Formula & Symmetry & System & Theory & Remark & Result \\
\hline
the gas-phase dissociative ionization e⁻ + MoCl5(OH) → MoCl4(OH) + Cl⁺ + 2 e⁻ & - & - & PBE0-D3(BJ)//ωB97X-D3(BJ) & not checked against measurements & thermochemical threshold at 0 K 14.26 eV \\
trigonal MoNiP$_8$ & P-31c & r2SCAN structure & HSE & its Fermi surface is small, so slight doping could change this greatly; this method found a gap on its coarse mesh, which may be false & (ρ₀λ)_a, constant mean free path 340 ×10⁻¹⁶ Ω m²; ρ₀λ product along c (constant mean free path approximation) 123 ×10⁻¹⁶ Ω m²; ρ×λ figure of merit (constant mean free path, from the isotropic average of the conductivity tensor) 214 ×10⁻¹⁶ Ω m² \\
the gas-phase reaction WCl3 → WCl2 + Cl & - & - & PBE0-D3(BJ) & a ground state's spin is unsure & bond dissociation enthalpy at 298 K 428.2 kJ mol⁻¹; reaction entropy at a temperature of 298 K and a pressure of 1 bar 135 J/(mol K) \\
substitutional defect I_Se in an unsupported 2H-MoSe$_2$ sheet one monolayer thick & - & - & rev-vdW-DF2 & a lower bound, as the guest's own compounds aren't counted; not checked against measurements & E^f[D^0] at the Mo-rich limit, with solid I as the I reservoir 1.06 eV; E^f[D^0] at the Se-rich limit, with solid I as the I reservoir 1.98 eV \\
one He atom on free-standing monolayer 1H-WSe2 with two Se vacancies, one in each face and as close as they can be & - & - & transition-state theory on rev-vdW-DF2 on r2SCAN+rVV10 geometries & not checked against measurements; bonds of the sheet break open; rough, by a factor of ten or more; no tunnelling & log₁₀ of the per-pore translocation rate in s⁻¹ from gas at 25 °C and 1 bar -63.7; log₁₀ of the per-pore translocation rate in s⁻¹ from gas at 400 °C and 1 bar -24.5 \\
monoclinic (P21/c) Hf0.5Zr0.5O2 with Ti on 6.25% of the cation sites & - & clamped to the polar phase's (111) plane at 0% biaxial strain, in its own lowest orientation, one quasi-random Hf15Zr15Ti2O64 cell & r2SCAN+rVV10 & not checked against measurements; the monoclinic phase is strongly distorted & relative energy (polar Pca2_1 film = 0) 30.1 meV per formula unit \\
titanium ad-atom on a free-standing SnO sheet one layer thick & - & - & HSE & a further charge may be stable & lowest-energy charge state for a mid-gap Fermi level 1 e; most positive stable charge state 2 e; lowest thermodynamically stable charge state 0.00 e \\
amorphous HfO2 on monolayer WSe2 & - & Hf atom (bonded to 7 O at 1.98 to 2.34 Å; 2.0 Å from the defect's centre; 2.9 Å into the amorphous HfO2 from the interface) at an O dangling bond (backed by two Hf) (charge -1; 1.6 Å into the amorphous HfO2 from the interface) in a stack & HSE06 ΔSCF on HSE06+D3(BJ) geometries & atoms' shifts narrowly missed their lab check; one small model of the interface; the frozen core made Hf's shifts 21% too large in test molecules & Hf 4f chemical shift from the average binding energy in the bulk-like region of the amorphous HfO$_2$ in the absence of the defect 0.07 eV \\
a-InGaZnO$_4$ (cooling rate 270 K/ps) & - & Zn atom (with a share of the trapped electrons; neighbours O at 1.93, 2.02 and 2.24 Å; nearest metal Zn at 2.42 Å; 3.48 Å from the defect) at interstitial H (charge -1; as a hydroxyl; nearest metals In at 2.7 Å, In at 2.8 Å, Ga at 3.2 Å, In at 3.5 Å and Zn at 3.5 Å) & r²SCAN & not checked against measurements; a learned potential made the glass; it may ionize in a larger cell; metals trap two of the electrons, and in HSE06 such forms are almost never as stable as charge +1; without the cell's charged background, about 0.2 eV higher per unit of positive charge; with the core hole its sign may differ & Zn 1s binding energy shift in the initial-state approximation, relative to the Zn mean in the pristine film 0.59 eV; initial-state Zn 1s core-level binding energy shift relative to the same atom in the defect-free structure 1.07 eV \\
surface-bound NH$_3$ layer on (010)-oriented ScSi with scandium–silicon termination (unit cell with c < a < b) & - & 1.16 nm² cell & rev-vdW-DF2 & - & WF at 0.9 per nm² 2.50 eV; layer-averaged Bader charge of the adsorbates at a surface density of 0.9 nm⁻² -0.02 e; WF at 3.4 per nm² 2.31 eV; layer-averaged Bader charge of the adsorbates at a surface density of 3.4 nm⁻² -0.12 e \\
C⁻ production by DEA to gas-phase HNC with NH as the neutral fragment & - & parent molecule: hydrogen isocyanide & PBE0-D3(BJ)//ωB97X-D3(BJ) & not checked against measurements & thermochemical threshold at 0 K 7.56 eV \\
wurtzite Zn0.67Mg0.33O with Sn on 2.08% of the cation sites and compensating vacancies on 2.08% of the cation sites & - & stress-free, one quasi-random Zn30Mg16SnO48 cell, single domain & DFT-LDA & not checked against measurements; linear only in small strains & stiffness tensor element c$_{11}$ 202 GPa; stiffness tensor element c$_{12}$ 124 GPa; stiffness tensor element c$_{13}$ 102 GPa; stiffness tensor element c$_{33}$ 96 GPa; stiffness tensor element c$_{44}$ 42 GPa \\
O2 on Se's site in free-standing monolayer InSe & - & - & rev-vdW-DF2 & not checked against measurements & formation energy for charge state q = 0, with μ_Se from solid Se and the other species referenced to O$_2$ gas -2.92 eV \\
the reaction SiCl3I* → SiCl2I* + Cl* on Si-terminated C54-TiSi2(111) & - & - & RPBE//rev-vdW-DF2 & not checked against measurements & reaction energy at infinite separation of the adsorbed species -0.44 eV \\
free pair of neutral sulfur and chlorine atoms & - & lowest electronic state found, relative to the separate atoms & scalar-relativistic ωB97M-V & not checked against measurements & interaction potential at an internuclear distance of 0.45 Å 905.3 eV; interaction potential at an internuclear distance of 0.5 Å 674.5 eV; interaction potential at an internuclear distance of 0.6 Å 403.4 eV; interaction potential at an internuclear distance of 0.7 Å 260.9 eV; interaction potential at an internuclear distance of 0.8 Å 175.9 eV; interaction potential at an internuclear distance of 0.9 Å 117.4 eV \\
a-SiO$_2$ (4.1 OH/nm²) & - & reaction O-H* + HfCl4 → O-HfCl3* + HCl at a full inhibitor layer of 2,2,6,6-tetramethyl-3,5-heptanedione (enol) (bound by Hthd + OH* → C11H19O2* + H2O; 1.4 per nm²), less one molecule per cell,, 1.45 nm² cell, gas at 10 Pa & transition-state theory on optB88-vdW//r2SCAN+rVV10 & not checked against measurements; one patch of a glass that a learned potential made; the slab has a lower form; with estimated vibrations & Arrhenius activation energy for reaction from the adsorbed state (250 °C) 0.43 eV; common logarithm of the forward reaction rate coefficient (per second, from the adsorbed state) at 250 °C 9.0; log10 of the reverse rate constant in s⁻¹ at 250 °C 12.2; Arrhenius-form activation energy for release of the gaseous product from the surface at 250 °C 0.35 eV; log10 of the desorption rate constant of the gaseous product in s⁻¹ at 250 °C 12.2; log10 γ (γ = reaction probability per collision) at 250 °C 0.0 \\
reaction GeH(SiH$_3$)(g) + e⁻ → Ge(SiH$_3$)⁺(g) + H(g) + 2e⁻ & - & - & B2GP-PLYP-D3(BJ)//ωB97X-D3(BJ) & not checked against measurements & thermochemical threshold at 0 K 10.28 eV \\
initially clean Ag(111) after adsorption of 6.9 Cl atoms per nm² & - & 0.86 nm² cell & r2SCAN+rVV10 & from a provisional projection & mean ICOHP per Cl–Ag bond, added Cl with 2 Ag neighbours -1.28 eV; ICOBI-derived mean bond order of Cl–Ag bonds formed by added Cl having 2 Ag in the first coordination shell 0.21 \\
amorphous Ga-Zn oxide (Ga:Zn = 2:1) & - & Ga atom (bonded to 4 O at 1.79 to 1.91 Å), defect-free, quenched sample 1 & r2SCAN with semicore states & such values missed their lab check; a learned potential made the glass & C_Q(⁷¹Ga) 25.4 MHz \\
substitutional tungsten on an tantalum site in a-Ta$_4$N & - & mean over sites & r²SCAN & not checked against measurements; a learned potential made the glass & E$_{sub}$ (vs. bulk W and bulk Ta) 0.55 eV \\
gas-phase dissociative ionization e⁻ + In(C5Me5)Me2 → InMe2⁺ + C5Me5 + 2 e⁻ & - & - & PBE0-D3(BJ)//ωB97X-D3(BJ) & not checked against measurements & thermochemical threshold at 0 K 7.99 eV \\
free pair of neutral silicon and nickel atoms & - & lowest electronic state found, spin-unrestricted & scalar-relativistic r2SCAN & - & twice the total spin projection (2S_z) at 1.8 Å 0.00 \\
W & Im-3m & jump of one solute Cr atom into a neighboring W vacancy, 2.74 Å jump with fractional vector 0.5, 0.5, 0.5 & GGA-PBEsol & not checked against measurements & migration barrier 1.50 eV \\
β-Si3N4 & P63/m & B on Si's site next to interstitial H, charge -1, spin 1/2, about C1 symmetry, nucleus: B with 4 N at 1.60 to 1.62 Å, part of the defect, 2.94 Å from the atom with the most spin & r2SCAN on HSE06 geometries & this charge is never the stable one; in a test radical the isotropic part was over 25% off the all-electron value & isotropic hyperfine parameter a for ¹¹B -0.43 MHz; b(¹¹B) (A∥ = a + 2b) 0.88 MHz \\